formula & space group & method & R at 589 nm [%] & real refractive index (589 nm) & absorption index k at 589 nm & real refractive index (193 nm) & absorption index k at 193 nm \\
\hline
MgZrAuIn & F-43m & DFT (r2SCAN) & 43.10 & 2.971 & 2.262 & 1.302 & 2.620 \\